HSE06 predicts that CaGa2In2 (I4/mmm, tetragonal) has a computed band gap of 0.00 eV.
HSE06 gives Au2CoCuSn4 (P3m1, trigonal) (remark: doubtful: it includes the strain energy of another functional's geometry) an energy of formation of 0.00 eV/atom.